Computed values

NbSi2 (space group P6222), Ru migration by the vacancy mechanism, on Nb's site, paired with a vacancy of Nb, rich limits set by the pure elements or spontaneous vacancies, ignoring other compounds by optB86b-vdW on r2SCAN geometries (remark: the same calculation in r2SCAN missed its lab check; an upper bound; diffusion in real samples may be far faster) → activation energy of diffusion with equilibrium vacancies (Nb-rich) 8.28 eV, activation energy of diffusion with equilibrium vacancies (Si-rich) 6.68 eV
gaseous SeOF, name: fluorooxoselenium by binary-encounter-Bethe (BEB) theory on G0W0 levels//ωB97X-D3(BJ) (remark: not checked against measurements) → total electron-impact ionization cross section at 70 eV 6.00 Å², total electron-impact ionization cross section at 100 eV 6.13 Å², total electron-impact ionization cross section at 200 eV 5.23 Å², total electron-impact ionization cross section at 500 eV 3.26 Å², total electron-impact ionization cross section at 1000 eV 2.02 Å²
N2 on unpassivated MgO(100), undissociated, 0.71 molecules/nm² by RPBE-D3//r2SCAN+rVV10 → adsorption energy (negative if bound) -0.15 eV
Br/W(110) with 4.7 Br atoms nm⁻² adsorbed on the originally clean surface, removal of one surface atom as W(g), 0.85 nm² slab cell by RPBE//r2SCAN+rVV10 (remark: not checked against measurements; an upper bound) → removal energy (at the easiest site found, with any ligands taken from the surface) 8.75 eV
reaction MoH2Cp2* → MoH2(cyclo[CCHCHCHCH])(Cp)* + H* on Si-terminated tetragonal MoSi2(112) precovered with 3.0 (Cp) per nm², slab cell with a surface area of 1.65 nm² by harmonic transition-state theory on RPBE//rev-vdW-DF2 (remark: the search may have missed a lower arrangement of the layer; may be too fast, as any rise to the separated fragments isn't counted; the reactant is unbound in this method, so this means little) → log10 of the forward rate constant in s⁻¹ (200 °C) -3.8, log10 of the forward rate constant in s⁻¹ (300 °C) -1.0, log10 of the forward rate constant in s⁻¹ (400 °C) 1.0
Ti diffusion along the coincidence interface of Cu(111) with two sheets of graphene, matched at 12:13 surface cells, rotated by 16.1°, graphene strained by -1.5% and -1.5% by RPBE+D4 (remark: the same calculation in r2SCAN missed its lab check; an idealized interface; its electronic state is unsure; its dispersion energy is unsure) → migration barrier of the Ti interstitial or interstitialcy (along [-101]) 0.30 eV, migration barrier of the Ti interstitial or interstitialcy (along [1-21]) 0.30 eV
Na adatom on Rh(111) by transition-state theory on PBEsol (remark: the same calculation in r2SCAN+rVV10 missed its lab check on barriers; only a scale, as the barrier is under 3 kT) → rate per path of hopping in the easiest direction (25 °C) 6.2e+11 s⁻¹, rate per path of hopping in the easiest direction (100 °C) 6.9e+11 s⁻¹, rate per path of hopping in the easiest direction (250 °C) 7.9e+11 s⁻¹, rate per path of hopping in the easiest direction (400 °C) 8.5e+11 s⁻¹
amorphous In-Ga-Zn oxide (In:Ga:Zn = 2:1:1), In atom (bonded to 6 O; 3.76 Å from the defect) at interstitial H (charge -1; as a hydroxyl; nearest metals Ga at 2.2 Å, Zn at 2.3 Å, In at 2.4 Å, In at 3.0 Å and In at 3.0 Å) by r²SCAN (remark: such values missed their lab check, which had only other elements; a learned potential made the glass; it may ionize in a larger cell; metals trap two of the electrons, and in HSE06 such forms are almost never as stable as charge +1; the sign means little, as η is near 1) → quadrupole coupling C_Q of ¹¹⁵In -163 MHz, field-gradient asymmetry η 0.98
ClF3 adsorbed on GaN(0001), with OH on three in four of the top Ga atoms and H2O on the rest, coverage 0.95 per nm², intact by RPBE-D3//r2SCAN+rVV10 (remark: not checked against measurements; the slab has an unscreened polarization field; the surface is metastable, as it has a lower form; at best metastable, as a reacted form is lower in r2SCAN+rVV10) → adsorption energy (negative if bound) -0.70 eV
Ag diffusion in bulk hcp Ru by r²SCAN (remark: this method missed its lab check) → activation energy including any defect formation 4.79 eV
cassiterite (stannic oxide), complex formed by nitrogen replacing oxygen and nitrogen replacing oxygen, charge -1, spin 1/2, about Cs symmetry, nucleus: Sn with 1 N at 2.01 Å and 5 O at 2.09 to 2.10 Å, 3.57 Å from the atom with the most spin by DD-PBE0 on HSE06 geometries → net spin on the atom (in its Voronoi cell) -0.001 electrons
SiH2(NEt2)2 adsorbed on hydroxylated β-Ga2O3(010), with 5.8 terminal OH and 5.8 bridging OH per nm², coverage 0.49 per nm², reacted: split into SiC8H21N2 (on O) and H (on Ga), 1 Si-H bond opened by HSE06-D3//r2SCAN+rVV10 (remark: not checked against measurements; other products may be lower) → reactive adsorption energy from the gas (negative if exothermic) -1.37 eV
LiF (space group Fm-3m), (210) surface, 16.1 Å slab, relaxed in the 1×1 cell, cut between atomic planes 0.89 Å apart, with Li and F outermost on both sides, for the Li atom 0.11 Å below the outermost atom by r²SCAN → outward displacement from the bulk site -0.09 Å, lateral displacement from the bulk site 0.17 Å, Bader charge 0.92 e, shortest Li-F distance 1.834 Å
beryllium-doped HfO2 in the polar Pca2_1 phase, Be on 3.12% of cation sites with compensating V_O on 1.56% of O sites, (001) film, 0% biaxial strain, Hf31BeO63 SQS cell, homogeneous polarization switching via the tetragonal phase by PBEsol (remark: not checked against measurements; the tetragonal structure is distorted) → switching barrier 47.8 meV per formula unit, energy of the reversed state relative to the start, with the dopants left in place 4.1 meV per formula unit, spontaneous polarization (half the charge switched along c) 50.5 μC/cm²
ZB gallium(III) arsenide, complex formed by a missing arsenic atom and beryllium replacing gallium, charge +2, C3v symmetry, local vibrational mode: the highest of 2, 2-fold degenerate by r²SCAN → share of the mode's kinetic energy (on the defect's Be) 0.93, share of the mode's kinetic energy (on an As 2.21 Å from the defect's Be, the highest in share of 3 such) 0.02, share of the mode's kinetic energy (on an As 2.21 Å from the defect's Be, the 2nd highest in share of 3 such) 0.02, share of the mode's kinetic energy (on an As 2.21 Å from the defect's Be, the 3rd highest in share of 3 such) 0.02
gallium(III) phosphide (space group F-43m, No. 216), As_Ga substitutional defect in the Ga core of a pure-edge Lomer dislocation, Burgers vector 1/2⟨110⟩, line along ⟨110⟩, glide plane (001), core structure: 5/7 ring, one defect per 15.4 Å of line by r²SCAN (remark: not checked against measurements; includes the potential of a charged line, which depends on the cell; the crystal between the cell's cores is strongly sheared) → transition level above the bulk valence band (+2/0, at the core) 1.04 eV
AlN(10-10) fully covered with Al–NH2 and N–H groups (one adsorbate per top-layer Al or N), gain peak (mostly the antisymmetric C-H stretch of CH3 bonded to N; the 2nd highest in wavenumber of 3 such) in the infrared difference spectrum (after less before, reacting groups only, field normal to the surface, 20 cm-1 line width) of the step N-H* + Hf(NMe2)4 → N-Hf(NMe2)3* + HNMe2, 0.9 nm² per periodic cell by r2SCAN+rVV10 (remark: not checked against measurements; noisy force constants; the product may have lower forms) → infrared intensity gained (per cell, as that of one line of the same height) 23 km/mol
wurtzite GaN with Ca on 16.7% of the cation sites and Si on 16.7% of the cation sites, (0001) film at 0% biaxial strain, one quasi-random Ga32Ca8Si8N48 cell by r2SCAN+rVV10 (remark: not checked against measurements) → static permittivity perpendicular to c (at fixed strain) 10.68, static permittivity along c (at fixed strain) 11.90
gaseous As(OH)2, name: dihydroxoarsenic by G0W0@ωB97X-D3(BJ)//ωB97X-D3(BJ) (remark: not checked against measurements) → binding energy of occupied level 13 (counted from the highest, with levels of like energy grouped) 30.9 eV, binding energy of occupied level 14 (counted from the highest, with levels of like energy grouped) 31.8 eV
single Si vacancy in the near-interface region of SiO2 on (111)-oriented Si, 3.8 Å into the Si from interface 2, at a site bonded to 4 Si by r²SCAN (remark: one site in one model; one charge is only metastable; the defect moves or rebonds away from this site; a nearby site is lower; a lower state of another sort isn't counted; includes a wider rearrangement of the stack; the same calculation in HSE06 missed its lab check) → transition level above valence band of Si (+2/0) -0.29 eV
the aqueous cleavage of the Si-O bond of SiF3-OHf(OH)3 (a cluster model of a silicate of Hf) by HF2⁻, 3 further explicit waters, etchant at 1 mol/L, an alternative to the lowest path found, associative path by PBE0-D3(BJ)/SMD//B3LYP-D4 (remark: this method missed its lab check; the metal has fewer neighbors than in many solids, so may react far more easily than its film; the metal may hold too few waters; forms with a further bridge, which can be much lower, were left out) → Gibbs energy barrier at 25 °C (largest rise from the reactants or any minimum reached first) 51.5 kJ/mol
near-surface diffusion of N away from the bulk in Co/Si-terminated CoSi(100), N coverage 5.1 atoms/nm² (4 per cell), most weakly bound atom moving from its most stable subsurface site (depth ≤ 2.15 Å) to its most stable surface site, the rest staying adsorbed by rev-vdW-DF2 + harmonic transition-state theory (remark: not checked against measurements; magnetic, but relaxed without spin; the saddle leads to a state with a displaced host atom) → log10 of the rate constant in s⁻¹ (200 °C) 8.9, log10 of the rate constant in s⁻¹ (300 °C) 9.7, log10 of the rate constant in s⁻¹ (400 °C) 10.2
V adatom on Al(100) by RPBE (remark: the same calculation in r2SCAN+rVV10 missed its lab check on barriers) → hopping diffusion barrier in the easiest direction 0.798 eV, barrier for exchange with a surface atom 0.199 eV
sublimation 1/2 Ga2(tBu)4(CH5N2)2(s) → GaC9H23N2(g) (CH5N2 has SMILES C[N-]N), hypothetical molecular solid isotypic with the aluminum analogue, ordered approximant of a disordered crystal, P21/c, Z(primitive) = 2 by rev-vdW-DF2 (remark: this method missed its lab check on differences between like compounds; this functional's sublimation energies depend on the pseudopotentials) → static sublimation energy (no vibrations) 143.4 kJ/mol, sublimation enthalpy at 298 K 139.5 kJ/mol
gas-phase dissociative electron attachment e⁻ + IrCp(CO) → Ir(CO)⁻ + Cp by CCSD(T)//ωB97X-D3(BJ) (remark: not checked against measurements; a ground state's spin is unsure) → thermochemical threshold energy at 0 K 1.75 eV
ordered Hf0.5Zr0.5O2 (space group Pc, No. 7), complex formed by a missing oxygen atom and tantalum replacing hafnium, polar orthorhombic phase, Hf and Zr in alternate (001) planes, charge -3, on the O site with 2 Zr at 2.04 to 2.16 Å and 1 Hf at 2.13 Å, atom: Zr with 6 O at 2.20 to 2.48 Å and 1 Ta at 2.79 Å, 1.8 Å from the defect by PBEsol ΔSCF on r2SCAN geometries (remark: such values missed their lab check, which had only other elements; less sure, as charge may have moved towards the hole) → core-level Zr 3d binding-energy shift (relative to the perfect crystal) -2.54 eV
baddeleyite-type hafnia, bromine replacing oxygen, 4e site, 3 Hf + 1 O neighbors, mean distance 2.19 Å by r²SCAN → Bader charge of the Br atom (defect charge +3) 0.18 e
atomic N adsorbed on hydroxylated α-Al2O3(1-102), with 4.1 terminal OH and 4.1 bridging OH per nm², surface concentration 0.82E14 cm-2 by r2SCAN+rVV10 (remark: at best metastable, as a reacted form is lower in r2SCAN+rVV10; a bond of the surface opens) → shortest bond from adsorbate N to surface Al 1.99 Å, shortest bond from adsorbate N to surface O 1.43 Å, shortest hydrogen bond (O-H···N, from the surface's H to the acceptor) 1.64 Å
AlN in the flat-layer P6_3/mmc-type hexagonal structure (planarity imposed), with Mg on 6.25% and W on 2.08% of cation sites, fully relaxed, single Al44Mg3WN48 SQS by r²SCAN (remark: the same calculation in HSE06 missed its lab check) → theoretical band gap (counting any defect levels) 1.29 eV
4H-silicon carbide, complex formed by titanium replacing silicon and sulfur replacing carbon, 4H polytype, q = +1, S = 1/2, kk configuration on C and Si sites, near-Cs symmetry by DD-PBE0 on HSE06 geometries (remark: not fully relaxed) → net spin on all the C atoms 0.13 electrons, net spin on all the S atoms 0.03 electrons, net spin on all the Si atoms 0.14 electrons, net spin on all the Ti atoms 0.70 electrons
reaction SiH2I2* → SiH2I* + I* on Si-terminated MnP-type RhSi(011) (axes b < a < c) precovered with 4.4 PF3 per nm², slab cell with a surface area of 1.58 nm² by harmonic transition-state theory on RPBE//rev-vdW-DF2 (remark: the reactant is unbound in this method, so this means little) → log10 of the forward rate constant in s⁻¹ (200 °C) -12.8, log10 of the forward rate constant in s⁻¹ (300 °C) -8.4, log10 of the forward rate constant in s⁻¹ (400 °C) -5.4
layered hexagonal (held flat) Al0.67Sc0.33N with As on 8.33% of the anion sites, stress-free, one quasi-random Al32Sc16N44As4 cell by HSE06 on r2SCAN+rVV10 geometries (remark: not checked against measurements) → energy relative to the wurtzite phase 209.0 meV per formula unit